Calculated properties

When the (100) surface of ScTiN (Pnma) (10.6 Å film) is calculated with MS-PBEl (remark: doubtful: the cells may differ in a second way, such as a distortion that only some of them made, so their differences needn't come from the stated change), the electronic density of states near the Fermi level (within about 0.2 eV) is 0.669 states/eV per atom.